formula	space group	system	theory	remark	result
CuLuBaS₃	Cmcm	-	WC	-	median energy of the optical transitions 5.266 eV
InGa2AlSb4	Ama2	-	DFT-HSE06	-	median energy of the optical transitions 3.749 eV
LiSeAsS	Cm	+1% biaxial strain in the (100) plane	HSE06+BSE	-	median energy of the optical transitions 1.661 eV
Bi₂Ge₂O₇	C2/m	-	DFT-PBEsol	-	median energy of the optical transitions 6.434 eV
PbTe (lead monotelluride)	P6₃/mmc	+2% uniaxial strain along [0001]	HSE06+BSE	-	median energy of the optical transitions 2.393 eV
SnGaCuSe₄	Imma	-	DFT-r2SCAN	-	median energy of the optical transitions 3.768 eV
Cs2AlGaC4O12	P-1	+2% uniaxial strain along [100]	DFT-r2SCAN	-	median energy of the optical transitions 13.14 eV; energy relative to the unstrained cell 1.948 meV/atom; uniaxial stress, positive in tension 2.513 GPa
TeSe3O8	Pm	+2% uniaxial strain along [010], other dimensions held	r2SCAN+D3(BJ)	-	median energy of the optical transitions 7.032 eV; energy relative to the unstrained cell 1.985 meV/atom; uniaxial stress, positive in tension 2.593 GPa
NbHf₂AlO₈	I-4m2	-2.4% biaxial strain in the (001) plane, other dimensions held	DFT-PBEsol	-	median energy of the optical transitions 8.326 eV; energy relative to the unstrained cell 21.90 meV/atom; mean in-plane stress, positive in tension -12.48 GPa
Cd₂Zn₂S₂SeTe	Fmm2	-	DFT-HSE06	-	median energy of the optical transitions 6.215 eV
cubic perovskite GeTiO₃	-	-	DFT-PBEsol	-	median energy of the optical transitions 4.487 eV; Poisson's ratio (Hill average) 0.306; longitudinal speed of sound in a polycrystal 8.000 km/s; transverse speed of sound in a polycrystal 4.231 km/s; elastic Debye temperature 626.8 K
Ga₂MgTe₄	Fmm2	-	DFT-PBEsol	-	median energy of the optical transitions 3.721 eV
Ge₂Sn₂STe₃	P4mm	-	LAK	-	median energy of the optical transitions 1.689 eV
BiSeBr (bismuth selenide bromide)	P3m1	-	r2SCAN+D3(BJ)	-	median energy of the optical transitions 4.210 eV
monoclinic TaBiBa₂O₆	-	+0.75% uniaxial strain along [001]	DFT-r2SCAN	-	median energy of the optical transitions 7.049 eV; energy relative to the unstrained cell 0.423 meV/atom; uniaxial stress, positive in tension 1.273 GPa
Ge₃SeTe₂	I4/mmm	-	MGGAC	-	median energy of the optical transitions 1.464 eV
Sn₃P₄	P-43m	-	AM05	-	median energy of the optical transitions 3.333 eV
ZnGeP₂ (zinc germanium diphosphide)	Fdd2	-	sX-LDA	-	median energy of the optical transitions 4.610 eV
SnSr₂F₈	C2/m	-	DFT-PBEsol	-	median energy of the optical transitions 12.83 eV
lithium niobate-type zinc metagermanate	-	-2.4% biaxial strain in the (11-20) plane	MS-B86bl	-	median energy of the optical transitions 9.741 eV; energy relative to the unstrained cell 15.04 meV/atom; mean in-plane stress, positive in tension -9.212 GPa
InCd₂NaS₄	Amm2	-	MVS	-	median energy of the optical transitions 6.910 eV
HgTe	P3221	-3.6% uniaxial strain along [0001]	DFT (LDA)	-	median energy of the optical transitions 2.221 eV; energy relative to the unstrained cell 5.051 meV/atom; uniaxial stress, positive in tension -1.454 GPa
beta-moly disilicide	P6₂22	-0.5% uniaxial strain along [11-20]	Hartree-Fock	-	median energy of the optical transitions 9.847 eV
Cd₆Hg₂S₇Se	P3m1	-	DFT-r2SCAN	-	median energy of the optical transitions 5.319 eV
Al₂GaInAg₄S₈	Amm2	-	DFT-PBEsol	-	median energy of the optical transitions 5.487 eV
Rb₂GeBr₃Cl₂I	Cm	Cm order with 60% unlike pairs	DFT-r2SCAN	-	median energy of the optical transitions 7.599 eV
LaTeO	Cmce	-	TASK	doubtful: so small a gap may close between the k-points	median energy of the optical transitions 2.832 eV
cubic lead(II) zirconate	-	-	DFT-PBEsol	-	median energy of the optical transitions 5.683 eV
CaSiN₂ (calcium silicon nitride)	P4/nmm	-	MGGAC	-	median energy of the optical transitions 9.119 eV
SbSeBr (antimony selenide bromide)	P3m1	-	DFT-r2SCAN	-	median energy of the optical transitions 3.917 eV
HfTiFe3Sb2	R3m	on the lattice of HfTiFe3As2	DFT-PBEsol	-	median energy of the optical transitions 2.448 eV
SrBaNH	P6₃mc	-	DFT-PBEsol	-	median energy of the optical transitions 4.022 eV